DFT results

antiperovskite Ti3AlC by LAK -> formation energy -0.6 eV per atom
B2 Se6 Sn1 Ti1 [R-3] by SevenNet-l3i5 (machine-learned potential) -> formation energy -0.4 eV per atom
Co1 Ge2 Ni1 Si2 [R3m] by r²SCAN -> formation energy -0.2 eV per atom
Co4 Rh1 Ti1 [F-43m] by r²SCAN (remark: doubtful) -> formation energy -0.2 eV per atom